Computed values

Formula  Case  Functional  Result
isolated neutral H–Ba atom pair  lowest state found, a positive value means Ba is the positive end of the dipole  scalar-relativistic r2SCAN  μ at 0.6 Å separation -0.13 D; μ at 0.7 Å separation 0.27 D; μ at 0.8 Å separation 0.47 D; μ at 0.9 Å separation 0.52 D; μ at 1 Å separation 0.52 D; μ at 1.1 Å separation 0.59 D
isolated neutral Cl–Re atom pair  lowest state found, a positive value means Re is the positive end of the dipole  scalar-relativistic r2SCAN  μ at 0.3 Å separation -2.93 D; μ at 0.35 Å separation -2.66 D; μ at 0.4 Å separation -3.24 D; μ at 0.45 Å separation -2.94 D; μ at 0.5 Å separation -2.76 D; μ at 0.6 Å separation -2.15 D
gaseous Sn(dmae)2  dmae: 2-dimethylaminoethoxo  PBE0-D3(BJ)  dipole moment 0.01 D; highest occupied molecular orbital eigenvalue, ε$_{HOMO}$ -5.58 eV; calculated ΔE$_{HOMO}$-LUMO 5.37 eV; zero point energy 759.7 kJ mol⁻¹; standard molar entropy S°_m(298 K) 524 J/(mol K); harmonic ν̃ of the most intense IR band 2993 cm^-1
an isolated pair of neutral Ca and V atoms  lowest electronic state found, positive if the V end is positive  scalar-relativistic r2SCAN  μ at 0.5 Å separation -1.26 D; μ at 0.6 Å separation 0.27 D; μ at 0.7 Å separation 1.68 D; μ at 0.8 Å separation 1.00 D; μ at 0.9 Å separation 0.84 D; μ at 1 Å separation 0.64 D
gaseous cyclo[CHCHCHCHCHCHCHCH]  -  PBE0-D3(BJ)  electric dipole moment 0.00 D; orbital energy of the HOMO, ε$_{HOMO}$ -6.20 eV; calculated E$_{LUMO}$ − E$_{HOMO}$ 4.84 eV; zero-point vibration energy 349.4 kJ mol⁻¹; S° at 298 K 324 J/(mol K)
gaseous [Ga(NH2)]2  -  PBE0-D3(BJ)  dipole moment 1.85 D; highest occupied molecular orbital eigenvalue, ε$_{HOMO}$ -5.18 eV; calculated ΔE$_{HOMO}$-LUMO 3.80 eV; zero point energy 134.1 kJ mol⁻¹; standard molar entropy S°_m(298 K) 339 J/(mol K); harmonic ν̃ of the most intense IR band 328 cm^-1
gaseous ReBr(CO)5  -  PBE0-D3(BJ)  dipole moment 2.75 D; highest occupied molecular orbital eigenvalue, ε$_{HOMO}$ -7.15 eV; calculated ΔE$_{HOMO}$-LUMO 4.60 eV; zero point energy 115.0 kJ mol⁻¹; standard molar entropy S°_m(298 K) 485 J/(mol K); harmonic ν̃ of the most intense IR band 2142 cm^-1
isolated neutral O–Ta atom pair  lowest state found, a positive value means Ta is the positive end of the dipole  scalar-relativistic r2SCAN  μ at 1.1 Å separation -2.11 D; μ at 1.2 Å separation -1.02 D; μ at 1.3 Å separation 0.01 D; μ at 1.4 Å separation 0.96 D; μ at 1.5 Å separation 1.80 D
gaseous ZrBr(OMe)3  -  PBE0-D3(BJ)  dipole moment 3.92 D; highest occupied molecular orbital eigenvalue, ε$_{HOMO}$ -7.74 eV; calculated ΔE$_{HOMO}$-LUMO 7.28 eV; zero point energy 328.7 kJ mol⁻¹; standard molar entropy S°_m(298 K) 500 J/(mol K); harmonic ν̃ of the most intense IR band 1207 cm^-1
gaseous Mo(OiPr)6  -  PBE0-D3(BJ)  dipole moment 0.74 D; highest occupied molecular orbital eigenvalue, ε$_{HOMO}$ -7.25 eV; calculated ΔE$_{HOMO}$-LUMO 4.97 eV; zero point energy 1549.1 kJ mol⁻¹; standard molar entropy S°_m(298 K) 875 J/(mol K); harmonic ν̃ of the most intense IR band 608 cm^-1
gaseous WH6  name: tungsten hexahydride  ωB97M-V without VV10//ωB97X-D3(BJ)  dipole moment 1.69 D
gaseous CoO(OH)2  name: dihydroxooxocobalt  ωB97M-V without VV10//ωB97X-D3(BJ)  dipole moment 0.33 D